## monoclinic HfO2(-111) after chlorination, with terminal and bridging Cl densities of 2.3 and 6.9 per nm², recoil ejection of HfCl3 from the surface, one trajectory at a recoil energy of 17.21 eV, collective outward-normal kick to HfCl3 including bridging ligands, 4 Hf-O and 5 Cl-Hf surface bonds, Hf 2.16 Å below the highest atom, 1.31 nm² cell, 0 K
r2SCAN molecular dynamics results
remark: may be off, as the trajectory didn't conserve energy well
perpendicular kinetic energy E⊥ of HfCl3 at 15.9 fs: 14.85 eV
perpendicular kinetic energy E⊥ of HfCl3 at 32.57 fs: 11.66 eV
perpendicular kinetic energy E⊥ of HfCl3 at 52.89 fs: 9.31 eV
perpendicular kinetic energy E⊥ of HfCl3 at 73.44 fs: 7.30 eV
perpendicular kinetic energy E⊥ of HfCl3 at 97.57 fs: 5.29 eV
perpendicular kinetic energy E⊥ of HfCl3 at 124.53 fs: 3.72 eV

## clean Co(0001) surface, Cl atom (bonded to Al, and to 2 Co of the surface) of intact adsorbed AlMe2Cl, surface concentration Γ = 1.19 nm⁻²
RPBE ΔSCF on r2SCAN+rVV10 geometries results
remark: not checked against measurements; partly dissociated, with a bond stretched by over 18%; at best metastable, as a reacted form is lower
core-level Cl 2p3/2 binding-energy shift (relative to Cl bonded to Al in gaseous AlMe2Cl, after adding the adsorbate-free surface's work function): -1.71 eV

## bare MgO(100), surface Mg atom (bonded to 5 O, and to F of the adsorbate; level with the adsorbate-free surface's top heavy atom) beside intact adsorbed XeF2, coverage 0.71 per nm²
HSE06 ΔSCF on r2SCAN+rVV10 geometries results
remark: its lab check passed, but had no case like this; its calibration, in a metal, may not carry over; at best metastable, as a reacted form is lower
EB(Mg 2p3/2) (adsorbate-free surface E_vac = 0, calibrated to one experimental line): 53.75 eV

## RuAl (Pm-3m), beryllium diffusing by the vacancy mechanism, Ru-site species + V_Ru pair, chemical-potential range cut off by elemental precipitation or spontaneous vacancies, stability against other compounds not imposed
DFT (r2SCAN) results
remark: this method missed its lab check; an upper bound; diffusion in real samples may be far faster
activation energy of diffusion with equilibrium vacancies, Ru-rich: 3.87 eV
activation energy of diffusion with equilibrium vacancies, Al-rich: 2.45 eV

## GaF3(01-12), fivefold site, reaction Ga* + 3 F* + SiH4(g) → Ga vacancy + GaHF2(g) + SiH3F(g) at a top Ga atom (originally bonded to 5 F), surface unit cell of 2.01 nm²
rev-vdW-DF2//r2SCAN+rVV10 results
remark: r2SCAN+rVV10 missed its lab check on which materials etch
overall ΔE per removed atom: 2.89 eV

## low-density non-crystalline InGaZnO4 (mass density 5.53 g/cm³), Ga atom (bonded to 4 O; 3.41 Å from the defect) at an O vacancy holding two H (charge 0; as two H on metals; the missing O was bonded to 3 In and 1 Ga; nearest metals Ga at 1.9 Å, In at 2.3 Å, In at 2.4 Å, In at 2.8 Å and Zn at 3.3 Å)
LAK on r2SCAN geometries results
remark: such values missed their lab check; a learned potential made the glass; includes a lasting rearrangement of the glass
nuclear quadrupole coupling constant C_Q of ⁷¹Ga: -11.8 MHz

## VN (P-6m2), niobium diffusing by the vacancy mechanism, substituting for V, as a complex with a vacant V site
optB86b-vdW on r2SCAN geometries results
remark: not checked against measurements
vacancy–solute binding energy, positive for attraction: 0.61 eV

## non-crystalline In–Ga–Zn oxide with [In]:[Ga]:[Zn] = 3:2:1, H atom (of a hydroxyl; nearest O at 0.974 and 2.04 Å; its O has Ga at 2.04 Å (which has 5 O), Zn at 2.19 Å (5 O), In at 2.21 Å (7 O)) at interstitial H (charge +1; as a hydroxyl; nearest metals Zn at 2.3 Å, Ga at 2.4 Å, In at 2.6 Å, Ga at 3.0 Å and In at 3.0 Å)
HSE06 on r2SCAN geometries results
remark: such values missed their lab check, which had only other elements; a learned potential made the glass
nuclear quadrupole coupling constant C_Q of ²H: 0.273 MHz
ηQ: 0.06

## amorphous In-Zn-O with In:Zn = 5:1, In atom (bonded to 6 O; 3.99 Å from the defect) at an O vacancy with one H 4.1 Å away (charge +1; as H on metal; the missing O was bonded to 4 In; the metals nearest to the vacant site are In at 2.2 Å, In at 2.3 Å, In at 2.5 Å, In at 2.7 Å and Zn at 2.9 Å)
LAK on r2SCAN geometries results
remark: such values missed their lab check, which had only other elements; a learned potential made the glass
¹¹⁵In NQCC (C_Q): -102 MHz

## isolated Ni adatom at the B-type step (triangular microfacet) on Hf(0001)
r2SCAN+rVV10 results
remark: this method missed its lab check on barriers; the slab's magnetism may be an artefact
diffusion barrier for hopping along the lower step edge: 0.165 eV
interlayer hopping barrier Ea, upper step edge → lower terrace: 1.409 eV
activation energy for step descent via the exchange mechanism, starting at the upper edge: 0.575 eV

## amorphous In-Zn-O with In:Zn = 2:1, In atom (bonded to 5 O and 1 H; to 6 O without the defect; 1.97 Å from the defect) at an O vacancy holding one H (charge +1; as H on metal; the missing O was bonded to 3 In and 1 Zn; nearest metals Zn at 2.0 Å, In at 2.1 Å, In at 2.2 Å, In at 2.8 Å and In at 3.5 Å)
HSE06 on r2SCAN geometries results
remark: such values missed their lab check, which had only other elements; a learned potential made the glass
¹¹⁵In NQCC (C_Q): 75 MHz

## hydroxylated (001) face of anatase-phase TiO2 bearing 4.7 terminal OH groups per square nanometer, intact adsorbed HfCp(NMe2)3, surface concentration Γ = 0.78 nm⁻²
r2SCAN on r2SCAN+rVV10 geometries results
remark: the real surface's full reconstruction is left out; at best metastable, as a reacted form is lower
adsorbate-induced VL shift vs. the surface before adsorption: -1.11 eV